Task: estimate the r2SCAN meta-GGA result for Sc4Pt3 (space group P4/mmm, #123) (remark: the magnetic order is undecided).
Answer: largest atomic moment 0.07 μB, magnetisation 0.04 T, size of the spin polarisation at Fermi level 9 % and lead of parallel spins over the best other order 1 meV per magnetic atom

Q: What does an independent-particle absorption spectrum (r2SCAN+rVV10, shifted to HSE06's gap) give for rubidium tin trichloride (space group Cmcm, #63)?
A: The birefringence at 589 nm is 0.190, the refractive index at 589 nm is 2.07 and the computed height of the onset of absorption above the band gap is 0.27 eV.

Q: What does r2SCAN meta-GGA give for SrCaP2O7 (space group C2, #5)?
A: The formation energy is -2.97 eV/atom.

Task: estimate the r2SCAN+rVV10 result for 1T-tantalum disulfide.
Answer: density 6.97 g/cm³, cohesive energy 6.02 eV/atom and states at Fermi level 0.489 per eV per atom
When TaS2 (P-3m1) is measured, the density is 7.16 g/cm³ (1s, x-ray). When TaS2 (phase not stated) is measured, the cohesive energy is 5.87 eV per atom.